DFT results

At the hybrid DFT (HSE06) level, the (101) surface of LiBiF4 (I41/a) (4.8 Å film) shows a calculated smallest direct gap of 6.582 eV.
According to hybrid DFT (HSE06), the RbPS₃(1 1 0) surface (Immm) (16.1-Å-thick slab) has a calculated smallest direct gap of 3.046 eV.
According to HISS+SOC, the BiSr₂RbO₅(1 0 0) surface (Immm) (8.5-Å-thick slab) has a calculated smallest direct gap of 3.547 eV.
According to r2SCAN+D3(BJ)-ATM+SOC, a sheet of IrPS3Se (C2/m) (1 layer) has a calculated smallest direct gap of 1.821 eV.
According to GW (G0W0@r2SCAN), a free-standing 2D crystal of ordered GeSe₀.₅Te₀.₅ (Pmc2₁) (2 ML) (remark: doubtful: the cells may differ in a second way, such as a distortion that only some of them made, so their differences needn't come from the stated change) has a calculated smallest direct gap of 0.943 eV.
According to hybrid DFT (HSE06), the BiTl₅Te₄(1 1 0) surface (C2/m) (8.8-Å-thick slab) has a calculated smallest direct gap of 1.510 eV.
According to TASK, the HfGeO₄(1 0 0) surface (P4̄2₁m) (6.9-Å-thick slab) has a calculated smallest direct gap of 5.070 eV.
At the HISS+SOC level, Nb₂Ba₂O₇ (C2/m) shows a calculated smallest direct gap of 6.605 eV.
According to hybrid DFT (HSE06), the (101) surface of La2Zr2O5Te2 (I4/mmm) (4.1 Å film) has a calculated smallest direct gap of 1.439 eV.
According to hybrid DFT (HSE06), the (110) surface of MgAuBiTe3 (P21/m) (7.8 Å film) has a calculated smallest direct gap of 1.641 eV.
According to DFT-PBEsol, the ordered In₀.₈Al₀.₂Sb(1 0 0) surface (I4̄m2) (4.6-Å-thick slab) has a calculated smallest direct gap of 0.966 eV.
According to HISS, Bi₂O₂S (Pnnm) has a calculated smallest direct gap of 2.502 eV.